At the r2SCAN meta-GGA level, K2MgSi4O10 in P-1 shows an electron density of states mass of 0.51 m_e, an effective density of conduction states at 300 K of 9.2e+18 per cm³, a distance to the next conduction band of 1.68 eV, a hole mass of 18 m_e, a hole density of states mass of 13 m_e and an effective density of valence states at 300 K of 1.2e+21 per cm³. According to r2SCAN meta-GGA, Cu₅Ge in Cmmm has a states at the Fermi level of 0.29 per eV per atom.